DFT results

Rb2MgClBr3 in Immm, (100) surface plane, 10.0 Å thick film / DFT-HSE06 / E_vac − E_VBM 6.35 eV
TiSn3S2Se6, nanosheet / HLE17 / E_vac − E_VBM 7.52 eV
beryllium nitride, slab cut parallel to the (10-10) plane, thickness ≈ 7 Å / DFT (LDA) / E_vac − E_VBM 4.97 eV
Hf3SnSe8 in P2/m, nanosheet, layer number N = 1 / r²SCAN+rVV10 / E_vac − E_VBM 6.05 eV
W2S3Se in Pc, sheet, 1 layer / revTPSS (remark: doubtful) / E_vac − E_VBM 5.39 eV
Pb5CdS6 in P-3m1, (10-10) surface plane, 3.6 Å thick film / DFT-r2SCAN / E_vac − E_VBM 4.68 eV
Pb3CdSnTe5 in Cm, (010) surface plane, 9.0 Å thick film / WC / E_vac − E_VBM 4.72 eV
In2ZrF6 in C2/m, (010) surface, 7.7 Å film / DFT-PBEsol / E_vac − E_VBM 6.47 eV
SrTcO3, slab cut parallel to the (110) plane, with a thickness of about 10 Å, orientation given in the ordered crystal's own axes / DFT-HSE06 / E_vac − E_VBM 4.41 eV
GaPbIO6 in P312, (11-20) surface plane, 5.2 Å thick film / BLYP / E_vac − E_VBM 6.03 eV
Cd4ZnSeTe4 in Cm, (010) surface, 8.9 Å film / DFT-r2SCAN / E_vac − E_VBM 5.63 eV
cesium hexachlorostannate in P-3m1, (10-10) surface plane, 6.2 Å thick film / DFT (LDA) / E_vac − E_VBM 6.22 eV